DFT results

Within optB88-vdW, Pb4Po3Te (#221) is found to have a calculated bandgap energy of 0.42 eV. CdTiN2 (#122) (at the lattice parameters of ZnTiN2) was studied in DD-RSH-CAM, where its calculated bandgap energy equals 2.87 eV. MgY2Ni4Si3 (#115) (under biaxial strain of +1.5% in the (110) plane) was studied in revTPSS, where its calculated bandgap energy equals 0.00 eV. Within PBEsol, Pb2GeCdTe4 (#65) is found to have a calculated bandgap energy of 0.00 eV. In the lab, ZnSnO3 (R3c) shows a band gap of 3.4 eV. Within HSE06, LiNbO3-type ZnSnO3 (R3c) is found to have a calculated bandgap energy of 3.03 eV. Within PBEsol+SOC, SrCaPt6In4 (P6/mmm) is found to have a calculated bandgap energy of 0.00 eV. VWGe4 (C2/m) (-2.4% biaxial strain in the (100) plane, other dimensions held) was studied in r2SCAN, where its calculated bandgap energy equals 0.00 eV. Ag6GeSO8 (I41/amd) (+4.5% shear strain between [100] and [001]) was studied in HSE06, where its calculated bandgap energy equals 0.79 eV. Within SCAN+rVV10, MgCd3Zn2S6 (#8) is found to have a calculated bandgap energy of 1.98 eV. Hg3Mg5S7Se (#156) (under biaxial strain of -1% in the (0001) plane) was studied in PBE0@PBE, where its calculated bandgap energy equals 2.19 eV. Within HSE06, CdY2Cu2 (#127) (at the lattice parameters of MgY2Cu2) is found to have a calculated bandgap energy of 0.00 eV. Within HSE06, MoRu3 (#25) (under uniaxial strain of +2% in the [010] direction) is found to have a calculated bandgap energy of 0.00 eV. Within HSE06, PtNi3Si2 (#187) (pressure: 1.5 GPa) is found to have a calculated bandgap energy of 0.00 eV. Au2N4TeSe (#2) (ordered P-1 structure with 100% unlike-atom pairs) was studied in r2SCAN, where its calculated bandgap energy equals 1.24 eV. Within PBEsol, Sn3Ti3C4Ge2 (#156) (pressure: 1 GPa) is found to have a calculated bandgap energy of 0.00 eV. C18H16N2O4 (#2) (under biaxial strain of -2% in the (100) plane) was studied in rVV10, where its calculated bandgap energy equals 2.47 eV.